gallium nitride–amorphous Ba0.7Nb0.3O1.45 interface by r²SCAN with hybrid band edges (remark: a learned potential made the glass; this method missed its lab check) → ΔE_v (hole barrier) 0.344 eV